DFT results

[DFT (PBEsol)] ordered YCuGe0.5Sn0.5 (P3m1), neutral Y vacancy defect (Vac_{Y}) (site 1 of 2), 24-site supercell, all Δμ = 0 relative to the elemental phases: E_form = 3.5 eV
[SOGGA] Ba-Ga compound Ba3Ga2 (P4/mbm), neutral H interstitial defect (H_{i}), barium-rich, 40 atoms/cell (remark: doubtful: it includes the strain energy of another functional's geometry): E_form = -0.8 eV
[r2SCAN+SOC] niobium molybdenum aluminum carbide (Nb2MoAlC2) (P3m1), neutral Mo vacancy defect (Vac_{Mo}) (3-fold site), 48-site supercell, all Δμ = 0 relative to the elemental phases (remark: doubtful: it includes the strain energy of another functional's geometry): E_form = 1.2 eV
[OFR2] cadmium zinc telluride (Cd2Zn5Te7) (R3m), neutral Cd vacancy defect (Vac_{Cd}) (site 1 of 2), 42-site supercell, all Δμ = 0 relative to the elemental phases (remark: doubtful: it includes the strain energy of another functional's geometry): E_form = 2.4 eV
[HSE06 hybrid DFT] silver nickel telluride (AgNi5Te8) (I-4m2), neutral Ni vacancy defect (Vac_{Ni}) (4-fold site), 28-site supercell, all Δμ = 0 relative to the elemental phases (remark: doubtful: it includes the strain energy of another functional's geometry): E_form = 0.1 eV
[PET-OMat-S (machine-learned potential)] Sc-Hf-Al compound ScHfAl4 (F-43m), neutral Hf vacancy defect (Vac_{Hf}), 48-site supercell, all Δμ = 0 relative to the elemental phases: E_form = 2.5 eV
[rVV10] GaAlSeS (P-3m1), neutral Ga vacancy, 32-atom cell, from the pure elements (remark: doubtful): E_form = 1.4 eV
[HSE06 hybrid DFT] Zr6CI12 (R-3), neutral I vacancy defect (Vac_{I}) (2-fold site), 38-site supercell, all Δμ = 0 relative to the elemental phases: E_form = 2.9 eV
[HSE06 hybrid DFT] Ti-Ni-Zn compound Ti2NiZn5 (I4/mmm), neutral Ti-on-Zn antisite defect (Ti_{Zn}) (next to 4 Ni and 8 Zn), 32-site supercell, all Δμ = 0 relative to the elemental phases (remark: doubtful: it includes the strain energy of another functional's geometry): E_form = 0.2 eV
[PET-OMat-S (machine-learned potential)] Ta-Mo compound Ta3Mo5 (R3m), neutral Ta vacancy defect (Vac_{Ta}) (next to 4 Mo and 4 Ta), tantalum-rich, 32 atoms/cell: E_form = 3.3 eV
[DFT-LDA] Fe7Ir (I4/mmm), neutral Ir vacancy, 32-atom cell, Ir-rich (remark: doubtful: it includes the strain energy of another functional's geometry): E_form = 3.2 eV
[DFT-LDA] AuBe5-type UNi5, neutral U-on-Ni antisite defect (U_{Ni}) (6-fold site), nickel-rich, 24 atoms/cell (remark: doubtful: it includes the strain energy of another functional's geometry): E_form = 3.4 eV
[HSE06 hybrid DFT] Ca2NiTe4O10Cl2 (P-1), neutral O vacancy defect (Vac_{O}) (site 5 of 5), 38-site supercell, all Δμ = 0 relative to the elemental phases: E_form = 3.3 eV
[HSE06 hybrid DFT] barium osmium bismuth oxide (BaOsBiO6) (P312), neutral H interstitial defect (H_{i}), 27-site supercell, all Δμ = 0 relative to the elemental phases (remark: doubtful: it includes the strain energy of another functional's geometry): E_form = 1.6 eV
[DFT (PBEsol)] NbV4In (F-43m), neutral V-on-In antisite, 24-atom cell, from the pure elements: E_form = -0.2 eV
[HSE06 hybrid DFT] ordered Y3GeSe1.5S0.5 (P-1), neutral S-on-Ge antisite defect (S_{Ge}), 36-site supercell, all Δμ = 0 relative to the elemental phases (remark: doubtful: it includes the strain energy of another functional's geometry): E_form = -2.0 eV
[DFT (PBEsol)] manganese tin indium sulfide (MnSnIn4S8) (R3m), neutral Sn-on-S antisite defect (Sn_{S}) (next to 3 In and 1 Sn), 28-site supercell, all Δμ = 0 relative to the elemental phases (remark: not the ground state): E_form = 2.1 eV
[SevenNet-l3i5 (machine-learned potential)] strontium iodide (SrI4) (P-1), neutral I vacancy defect (Vac_{I}) (next to 1 I and 3 Sr), iodine-rich, 30 atoms/cell: E_form = 1.0 eV
[WC] In2NP (P3m1), neutral H interstitial defect (H_{i}), 36-site supercell, all Δμ = 0 relative to the elemental phases (remark: doubtful: it includes the strain energy of another functional's geometry): E_form = -0.3 eV
[HSE06 hybrid DFT] hafnium titanium carbide (Hf5Ti2C7) (P-1), neutral Hf vacancy defect (Vac_{Hf}) (site 3 of 3), 42-site supercell, all Δμ = 0 relative to the elemental phases (remark: doubtful: it includes the strain energy of another functional's geometry): E_form = 10.3 eV
[HSE06 hybrid DFT] Sn3Si7 (Imm2), neutral Si vacancy (site 1 of 7), 30-atom cell, Sn-rich (remark: doubtful: it includes the strain energy of another functional's geometry): E_form = 3.9 eV
[SevenNet-l3i5 (machine-learned potential)] Sc2IrO6 (P42/mnm), neutral O vacancy (site 1 of 2), 36-atom cell, from the pure elements: E_form = 2.2 eV
[r2SCAN meta-GGA] Cr-Pd-Ag compound CrPd14Ag (P4/mmm), neutral B interstitial defect (B_{i}), 32-site supercell, all Δμ = 0 relative to the elemental phases (remark: doubtful: it includes the strain energy of another functional's geometry): E_form = -0.7 eV
[HSE06 hybrid DFT] titanium tungsten aluminum carbide (Ti3W3Al2C4) (P3m1), neutral W vacancy defect (Vac_{W}) (site 2 of 3), 48-site supercell, all Δμ = 0 relative to the elemental phases (remark: doubtful: it includes the strain energy of another functional's geometry): E_form = 0.2 eV